DFT results

At the hybrid DFT (HSE06) level, a Ru_{In} center in cubic InAl3P4 (P-43m, #215) (ordered alloy) shows a highest stable charge state of 1 e. According to hybrid DFT (HSE06), a Pt_{Li} center in LiNbO3-type lithium tantalate (remark: a charge may not be stable; a further charge may be stable; the carriers may be the host's own) has a highest stable charge state of 6 e. According to hybrid DFT (HSE06), Pb on Sc's site in ScAl7N8 (Cm) (an ordered alloy) (remark: this method missed its lab check) has a highest stable charge state of 1 e and a lowest stable defect charge state of -1 e. At the r2SCAN with HSE06 band edges level, F on P's site in GaAl3P4 (P-43m) (an ordered alloy) (remark: a further charge may be stable) shows a highest stable charge state of 2 e and a lowest stable defect charge state of 0.00 e. At the r2SCAN+rVV10 with HSE06 band edges level, P on Se's site in rock-salt PbSe (Fm-3m) (remark: this method missed its lab check) shows a highest stable charge state of 0.00 e and a lowest stable defect charge state of -1 e. At the r2SCAN with HSE06 band edges level, Ba on La's site in hexagonal La2O3 (P-3m1) (remark: a further charge may be stable; this method missed its lab check) shows a highest stable charge state of 1 e and a lowest stable defect charge state of -1 e. At the r2SCAN with HSE06 band edges level, a Ca_{Hf} center in HZO (Cmmm, #65) (remark: a further charge may be stable) shows a highest stable charge state of 0.00 e and a lowest stable defect charge state of -2 e. At the r2SCAN+rVV10 with HSE06 band edges level, Ge on Te's site in rhombohedral Bi2Te3 (R-3m) (on the 6c site with 3 Bi + 2 Te neighbours at a mean 3.36 Å) (remark: a further charge may be stable; a charge may not be stable; this method missed its lab check) shows a highest stable charge state of 4 e and a lowest stable defect charge state of -2 e. At the hybrid DFT (HSE06) level, a Ni_{i} center in cubic dysprosium oxide (remark: a lower state may be missing; a further charge may be stable; a charge may not be stable; this method missed its lab check) shows a highest stable charge state of 3 e. At the hybrid DFT (HSE06) level, a Si_{i} center in cubic Ga3AlP4 (P-43m, #215) (ordered alloy) (remark: a lower state may be missing; the guest may have taken a host atom's site; this method missed its lab check) shows a highest stable charge state of 4 e. According to r2SCAN with HSE06 band edges, Ti on Al's site in Ga7AlAs8 (F-43m) (an ordered alloy) (remark: this method missed its lab check) has a highest stable charge state of 1 e and a lowest stable defect charge state of -1 e. At the DD-RSH-CAM level, a Sn_{Al} center in cubic Al4Sb3As (P-43m, #215) (ordered alloy) (remark: a further charge may be stable; this method missed its lab check) shows a highest stable charge state of 1 e and a lowest stable defect charge state of 0.00 e. At the DD-RSH-CAM level, a Sb_{Ta} center in B-tantalum pentoxide (C2/c, #15) (remark: a further charge may be stable) shows a highest stable charge state of 1 e. According to r2SCAN with HSE06 band edges, C on Zn's site in Zn4SeS3 (P-43m) (an ordered alloy) has a highest stable charge state of 2 e and a lowest stable defect charge state of -2 e. At the hybrid DFT (HSE06) level, a B_{O} center in orthorhombic MgZnO2 (Pmc2_1, #26) (ordered alloy structure, 2a position with a local environment of 2 Mg and 2 Zn, site–neighbour distances averaging 1.98 Å) shows a highest stable charge state of 5 e and a lowest stable defect charge state of 0.00 e. According to r2SCAN with HSE06 band edges, a Ge_{Zn} center in cubic MgZn3Se4 (P-43m, #215) (ordered alloy) has a highest stable charge state of 2 e and a lowest stable defect charge state of 0.00 e. According to r2SCAN with HSE06 band edges, a Br_{O} center in rhombohedral lanthanum aluminate (remark: a further charge may be stable; this method missed its lab check) has a highest stable charge state of 1 e and a lowest stable defect charge state of 0.00 e. At the hybrid DFT (HSE06) level, an Er_{Zn} center in cubic zinc selenide (remark: this method missed its lab check) shows a highest stable charge state of 1 e and a lowest stable defect charge state of 0.00 e. According to DD-RSH-CAM, a Ta_{Ge} center in diamond-cubic germanium (Fd-3m, #227) (remark: a further charge may be stable; this method missed its lab check) has a highest stable charge state of 0.00 e. At the hybrid DFT (HSE06) level, a Zn_{In} center in cubic InAl3As4 (P-43m, #215) (ordered alloy) (remark: not checked against measurements) shows a highest stable charge state of 0.00 e and a lowest stable defect charge state of -1 e. At the r2SCAN with HSE06 band edges level, vanadium substituting for cerium in fluorite ceria (remark: this method missed its lab check) shows a highest stable charge state of 2 e and a lowest stable defect charge state of -1 e. According to r2SCAN with HSE06 band edges, a Sc_{B} center in zinc-blende boron phosphide (F-43m, #216) has a highest stable charge state of 2 e and a lowest stable defect charge state of 0.00 e. According to r2SCAN with HSE06 band edges, a Co_{i} center in fluorite calcium fluoride (remark: a lower state may be missing; the carriers may be the host's own; a charge may not be stable; a further charge may be stable) has a highest stable charge state of 3 e. According to DD-RSH-CAM, an As_{S} center in triclinic Ge4SeS3 (P-1, #2) (alloy with ordered site occupancy, 2i crystallographic site with 3 adjacent germanium atoms, 2.44 Å away on average) (remark: a charge may not be stable; a further charge may be stable; this method missed its lab check) has a highest stable charge state of 1 e.